{"compound": "Rh", "space_group": "No. 225", "system": "in uniaxial strain normal to (111), lateral lattice held", "method": "r2SCAN", "remark": "run without spin, though a magnetic state lies lower at the highest stress", "lowest vibrational frequency of a small supercell strained 9% in tension (rigid translations removed, imaginary shown as negative) [THz]": 0.94}
{"compound": "aqueous conversion of [FeF2(H2O)4] (octahedral, quintet) to [FeF2(H2O)2] (tetrahedral, quintet)", "system": "balanced by liquid water", "method": "PBE0-D3(BJ)/SMD//B3LYP-D4 with no outer waters", "remark": "not checked against measurements", "standard Gibbs free energy change at 25 °C [kJ/mol]": 2.2}
{"compound": "CuAl2", "space_group": "No. 140", "system": "unsupported (110) film with a thickness of 2.26 nm, made, 21 atomic layers, both faces Al-terminated and cut 1.35 Å above the next Al layer, 300 K, current along [1-1-1]", "method": "r2SCAN", "remark": "not checked against measurements", "width-normalized ballistic conductance [G₀/nm]": 22.5, "Sharvin conductance per unit cross section G_Sh/A [×10¹⁵ S/m²]": 0.770, "bulk-normalized ballistic conductance per area": 0.806, "bulk-normalized conductivity (CRTA, same τ as bulk)": 0.630}
{"compound": "a-Si3N4 with 4.3 NH2/nm² and 4.3 NH/nm²", "system": "reaction N-H* + Hf(NMe2)4 → N-Hf(NMe2)3* + HNMe2 (Hf(NMe2)4 = tetrakis(dimethylamido)hafnium) at a full inhibitor layer of dichlorodimethylsilane (bound by SiMe2Cl2 + H* → SiC2H6Cl* + HCl; 2.6 per nm²), 1.16 nm² cell, gas at 10 Pa", "method": "transition-state theory on ωB97M-V//r2SCAN+rVV10", "remark": "not checked against measurements; its edge-sharing tetrahedra may be unusually reactive; one patch of a glass that a learned potential made; the slab has a lower form; with estimated vibrations", "Arrhenius activation energy of the reaction from the adsorbed state at 250 °C [eV]": 1.61, "log k (base 10, k in s⁻¹) for the surface reaction from the adsorbed state at 250 °C": -6.9, "log10 of the backward rate constant (s⁻¹) at 250 °C": 11.8, "log10 γ (γ = reaction probability per collision) at 250 °C": -18.6}
{"compound": "adsorbed CH2NH on Si/Ti-terminated Ti5Si3(0001)", "method": "detailed balance with unit sticking on r2SCAN+rVV10//rev-vdW-DF2", "remark": "the same calculation in rev-vdW-DF2 missed its lab check on binding energies; run without spin, with rev-vdW-DF2's change with spin added; the program warned about an electronic state", "log10(k_des/s⁻¹) at 200 °C": -13.9, "log10(k_des/s⁻¹) at 300 °C": -8.4, "log10(k_des/s⁻¹) at 400 °C": -4.5}
{"compound": "the gas-phase protolysis AlF3 + HN(CH3)2 → Al(N(CH3)2)F2 + HF", "method": "collision-limit rate theory on PW6B95-D3(BJ)//ωB97X-D3(BJ)", "remark": "the same calculation in ωB97M-V missed its lab check on rates; no saddle was found, and the real rate may be far lower; the pair may be trapped as a complex", "log10 of an upper limit on the rate constant (cm³ molecule⁻¹ s⁻¹) at 100 °C in the high-pressure limit": -21.1, "log10 of an upper limit on the rate constant (cm³ molecule⁻¹ s⁻¹) at 200 °C in the high-pressure limit": -18.7, "log10 of an upper limit on the rate constant (cm³ molecule⁻¹ s⁻¹) at 300 °C in the high-pressure limit": -17.2, "log10 of an upper limit on the rate constant (cm³ molecule⁻¹ s⁻¹) at 400 °C in the high-pressure limit": -16.1}
{"compound": "amorphous InGaZnO4 generated with a cooling rate of 3 K/ps", "system": "O atom (neighbours Ga at 1.83 Å (which has 4 O), Ga at 1.85 Å (4 O), Zn at 1.97 Å (4 O)), defect-free, quenched sample 3", "method": "LAK ΔSCF on r2SCAN geometries", "remark": "not checked against measurements; a learned potential made the glass", "O 1s BE shift vs. mean O BE of the defect-free film [eV]": 0.61}
{"compound": "initially clean Ru(0001) surface with H at a coverage of 1.3 × 10¹⁴ cm⁻²", "system": "recoil ejection of H from the surface, kick along the outward normal to the H atom, which has 3 H-Ru bonds to the surface and is outermost, 0.76 nm² cell at 0 K", "method": "r2SCAN+rVV10 on r2SCAN geometries", "remark": "the same calculation in r2SCAN missed its lab check on differences between elements' cohesive energies", "unrelaxed removal energy of neutral H (all atoms fixed) [eV]": 3.03}
{"compound": "Si(C4H3O5)(OH)3²⁻ (aq)", "system": "tetrahedral, singlet, ligand bound by 1 alcohol O; ligand, in any protonation state: L-malate", "method": "ωB97M-V/SMD//B3LYP-D4 with no outer waters", "net atomic charge of silicon from intrinsic atomic orbitals [e]": 1.92, "intrinsic atomic orbital charge on the L-malate ligand [e]": -2.31, "average OH ligand charge (IAO) [e]": -0.54, "most positive IAO partial charge among the hydrogen atoms [e]": 0.416}
{"compound": "the intermediate in the aqueous cleavage of the Ti-N bond of Ti(OH)3-NH2 (a cluster model of the oxidised surface of a nitride of Ti) by HF", "system": "3 further explicit waters, etchant at 1 mol/L, a path on which the metal first binds the new group; at this point: with the bond whole and a new group other than water on the metal", "method": "ωB97M-V/SMD//B3LYP-D4", "Wiberg bond index of the Ti–N bond to the leaving group": 0.39, "q_IAO(central Ti) [e]": 1.46, "leaving N atom charge (IAO) [e]": -0.78, "Wiberg bond index of the newly formed Ti–F bond": 0.63}
{"compound": "initially clean Ni(110) after adsorption of 5.9 H atoms per nm²", "system": "0.68 nm² cell", "method": "r2SCAN+rVV10", "remark": "its electronic state is in doubt", "number of cleaved back bonds in the supercell": 0.0}
{"compound": "Al-doped polar orthorhombic Hf0.5Zr0.5O2 (Pca2₁) with Al on 6.25% of cation sites and charge-compensating vacancies on 1.56% of O sites", "system": "(111) film at +1% biaxial strain, one quasi-random Hf15Zr15Al2O63 cell, uniform polarization reversal with oxygen crossing the cation planes, through Pbcm", "method": "r2SCAN", "remark": "not checked against measurements", "ferroelectric switching barrier [meV per formula unit]": 166.3, "total energy change on polarization reversal with the dopant configuration frozen [meV per formula unit]": 13.4, "half the switched polarization along c [μC/cm2]": 76.3}
{"compound": "a-In–Ga–Zn–O with cation ratio In:Ga:Zn = 5:1:6", "system": "O atom (bonded to 4 Zn; 3.30 Å from the defect) at an O vacancy holding one H (charge -1; as H on metal; the missing O was bonded to 1 In, 1 Ga and 1 Zn; nearest metals Ga at 1.8 Å, Zn at 2.1 Å, In at 2.7 Å, In at 3.0 Å and Zn at 3.0 Å)", "method": "r2SCAN", "remark": "not checked against measurements; a learned potential made the glass; it may ionize in a larger cell; metals trap two of the electrons, and in HSE06 such forms are almost never as stable as charge +1; includes a lasting rearrangement of the glass; without the cell's charged background, about 0.2 eV higher per unit of positive charge; with the core hole its sign may differ", "initial-state O 1s core-level binding energy shift relative to the O average in the defect-free film [eV]": 0.22, "change in the atom's initial-state O 1s binding energy on introducing the defect [eV]": -0.01}
{"compound": "interstitial H in amorphous In-Ga-Zn oxide (In:Ga:Zn = 3:1:1)", "system": "charge +1, as a hydroxyl whose O is bonded to In at 2.17 Å, In at 2.37 Å, In at 2.55 Å, with the next O 1.82 Å from H", "method": "r2SCAN", "remark": "a learned potential made the glass; this method's wavenumbers just missed their lab check", "harmonic O-H stretching frequency [cm^-1]": 3192, "O–H bond distance [Å]": 0.993, "Bader charge on H [e]": 0.59}
{"compound": "bare (100) face of TiN", "system": "surface Ti atom (bonded to 5 N, and to S of the adsorbate; 0.1 Å below the adsorbate-free surface's top heavy atom) beside intact adsorbed thiophene, coverage 0.86 per nm²", "method": "r2SCAN on r2SCAN+rVV10 geometries", "Q_Bader of Ti (ground state) [e]": 1.85, "final-state Bader charge of Ti, including the core-hole charge [e]": 1.47}
{"compound": "BI2⁺ + Cl + 2e⁻ channel in electron ionization of gaseous BClI2", "method": "PBE0-D3(BJ)//ωB97X-D3(BJ)", "remark": "not checked against measurements", "thermodynamic threshold energy at 0 K [eV]": 11.78}
{"compound": "AuAl2", "space_group": "No. 225", "system": "F_i, another low site, F next to 2 Al, 1.50 Å from the nearest ideal Al site", "method": "r2SCAN", "remark": "rough, from a coarse k-mesh", "relaxation volume ΔV_rel [Å^3]": 14.2}
{"compound": "IrI3* dissociation to IrI2* + I* on Si-terminated IrSi(011) (cell axes ordered b < a < c)", "method": "rev-vdW-DF2", "TS Ir···I distance (bond cleavage) [Å]": 3.26, "ν_imag of the transition state (magnitude, slab frozen) [cm^-1]": 27, "total net Bader charge of the adsorbed species in the TS geometry [e]": -1.09, "zero-point vibrational energy correction to the forward reaction barrier [eV]": 0.00}
{"compound": "cassiterite (SnO2)", "system": "Re on the Sn site", "method": "r2SCAN with HSE06 band edges", "0–0 transition energy for hole capture starting from charge state +1 [eV]": 1.87, "d_FC (hole capture, initial charge state +1) [eV]": 0.74, "avg. phonon energy (h⁺ capture at q = +1) [meV]": 84, "Huang–Rhys factor S (lower bound, hole capture, q = +1)": 8.8, "classical nonradiative hole-trapping barrier (defect charge +1 before capture) [eV]": 0.43, "emission FWHM at 300 K for hole capture in charge state +1 [eV]": 0.61}
{"compound": "rearranged form of bare β-Ga2O3(010), after replacing 10.2 O per nm² by S", "system": "1.37 nm² cell", "method": "r2SCAN+rVV10", "remark": "a rebuilt layer, which a real surface needn't reach", "number of cleaved back bonds in the supercell": 2}
{"compound": "ZrTi2Ni9", "space_group": "No. 166", "system": "r2SCAN structure", "method": "r2SCAN + spin-orbit coupling + Boltzmann transport with a constant relaxation time", "remark": "the same calculation in r2SCAN missed its lab check on Hall coefficients for a constant mean free path; the mean Hall coefficient's sign depends on the scattering that is assumed; so anisotropic that a polycrystal's value can lie far from the mean", "ordinary low-field Hall coefficient R_H for B ∥ a at 295 K (negative for electrons) [×10⁻¹⁰ m³/C]": 2.08, "ordinary weak-field Hall coefficient at 295 K with the field along the c axis (negative for electron-like carriers) [×10⁻¹⁰ m³/C]": 50.8, "295 K ordinary Hall coeff. (low field, avg. over directions, − for electrons, + for holes) [×10⁻¹⁰ m³/C]": 18.3}
{"compound": "methylated a-SiO2 slab modeling SiOCH, bearing 2.8 Si-CH3 groups and 1.4 OH groups per nm²", "system": "tetrakis(dimethylamido)hafnium adsorbed on a full inhibitor layer of bis(dimethylamino)dimethylsilane (bound by SiMe2(NMe2)2 + H* → SiC4H12N* + C2H7N; 0.7 per nm²), 1.45 nm² cell", "method": "r2SCAN+rVV10", "remark": "one patch of a glass that a learned potential made; the slab may have a lower form", "shortest H–O distance between the molecule and the surface (H in the molecule, O in the surface) [Å]": 2.29, "height of the precursor Hf atom above the topmost heavy atom of the undisturbed layer [Å]": -0.3, "Q_Bader(adsorbate) [e]": 0.03}
{"compound": "phosphorus-doped oxide (PSG) with 1 P per 8 Si (Si32P4O74 cell)", "system": "one HF molecule, at one cell's bottleneck, in a ring of 7 Si and 7 O atoms, centred 2.52 Å from the nearest atom of the undisturbed glass, closest contact H to O 1.80 Å, at the transition state", "method": "r2SCAN+rVV10", "remark": "the glass is a bond-switching model", "net molecular charge (Bader) [e]": -0.04, "length of the intramolecular bond (r_intra) [Å]": 0.946, "Δr_max of the host atoms [Å]": 0.22, "distortion energy of the glass matrix [eV]": 0.10}
{"compound": "Mo65P35 with an amorphous structure", "system": "melt-quenched, atoms at rest", "method": "LDA + Kubo-Greenwood on PBEsol geometries", "remark": "the same calculation in r2SCAN missed its lab check on glasses; a learned potential made the glass", "residual (temperature-independent) part of the resistivity [micro-ohm cm]": 147}